Zn4SSe3 in P3m1, (11-20) surface, 7.9 Å film by r²SCAN -> ionization energy 6.2 eV
Li2HgSiSe4 in I-42m, (100) surface, 8.6 Å film by HSE12 -> ionization energy 5.7 eV
K2NaScF6, (100)-oriented film, thickness ~12 Å, H replacing the outermost F atoms by PBEsol -> ionization energy 4.8 eV
(11-20)-oriented rhombohedral NaF3 surface in R-3m, film thickness 7.4 Å by HSE12 -> ionization energy 9.8 eV
(10-10)-oriented hexagonal YSeF surface in P6_3/mmc, film thickness 3.5 Å by r2SCAN+D3(BJ) -> ionization energy 5.9 eV
InGaPSb in Pmm2, (100) surface, 14.7 Å film by HSE06 -> ionization energy 4.8 eV
Be3ZnO4 in I-42m, (100) surface, 6.0 Å film by r²SCAN -> ionization energy 6.8 eV
(100)-oriented orthorhombic ordered AlP0.4Sb0.6 surface in Imm2, film thickness 4.2 Å by sX-LDA -> ionization energy 5.9 eV
(010)-oriented orthorhombic Cd4ZnS4Se surface in Imm2, film thickness 6.1 Å by HSE06 -> ionization energy 6.2 eV
Cs2HOCl, (010)-oriented film, approximately 9 Å thick, indexed in the ordered unit cell, with K on the outermost Cs sites by HISS -> ionization energy 6.5 eV
(100)-oriented tetragonal Sr2Ca2Bi2S surface in I4/mmm, film thickness 5.2 Å by HSE06 -> ionization energy 3.7 eV
SrPS4 in P-1, (110) surface, 10.8 Å film by PBEsol -> ionization energy 6.0 eV
SrFe2ZrO6 in Pmn21, (110) surface, 8.8 Å film by r²SCAN (remark: not the ground state) -> ionization energy 3.9 eV
(11-20)-oriented rhombohedral AgInSe2 surface in R3m, film thickness 8.6 Å by HSE06 (remark: doubtful: this k-mesh is coarse for a metal) -> ionization energy 6.1 eV
(001)-oriented monoclinic CsAu2F7 surface in C2/c, film thickness 12.6 Å by HISS+SOC -> ionization energy 9.8 eV
(100)-oriented orthorhombic Na2UO4 surface in Pbam, film thickness 5.7 Å by HSE06 -> ionization energy 6.4 eV
(010)-oriented monoclinic RbHS surface in P2_1/m, film thickness 10.1 Å by r2SCAN+D3(BJ) -> ionization energy 4.9 eV
CsTiO6I in P312, (11-20) surface, 10.4 Å film by PBEsol -> ionization energy 7.4 eV
(001)-oriented monoclinic GdS2 surface in P2_1/c, film thickness 11.6 Å by PBEsol -> ionization energy 5.1 eV
(10-11)-oriented trigonal SrMn2F6 surface in P-31m, film thickness 3.5 Å by r2SCAN+rVV10 -> ionization energy 5.1 eV
(100)-oriented tetragonal Sr4BiTe2Br surface in I4/mmm, film thickness 16.4 Å by PBEsol -> ionization energy 3.6 eV
orthorhombic CsO4I in Pnma, (001) surface, 7.2 Å film by PBEsol -> ionization energy 7.4 eV
SrCaMgP2, (110) film, about 8 Å thick (on the ordered crystal's own axes) by r²SCAN -> ionization energy 3.1 eV
(010)-oriented orthorhombic SnO surface in P2_12_12_1, film thickness 5.4 Å by EV93 -> ionization energy 4.8 eV [experimental value: SnO (P4/nmm): ionisation energy = 4.65 eV (film, p-type, measured in air, photoelectron spectroscopy in air)]
LiTbSe2 in R-3m, (11-20) surface, 8.1 Å film by PBEsol -> ionization energy 4.3 eV
Y2Te3 in Fddd, (001) surface, 6.4 Å film by PBEsol -> ionization energy 4.7 eV
(110)-oriented tetragonal Li4UO5 surface in I4/m, film thickness 18.9 Å by sX-LDA -> ionization energy 6.8 eV
(010)-oriented orthorhombic YGe2NbO6 surface in Amm2, film thickness 9.3 Å by HISS -> ionization energy 7.3 eV
(010)-oriented monoclinic Cd4ZnSeTe4 surface in Cm, film thickness 6.7 Å by MS0 -> ionization energy 5.4 eV
(100)-oriented orthorhombic ordered Rb0.5Li0.5Br surface in Immm, film thickness 4.3 Å by r2SCAN+D3(BJ) -> ionization energy 6.4 eV
(010)-oriented monoclinic LaAuS2 surface in C2/m, film thickness 11.5 Å by PBEsol -> ionization energy 5.0 eV
monoclinic Ge3As2P in C2/m, two-dimensional structure, layer count 2 by HSE06+D3(BJ) -> ionization energy 5.3 eV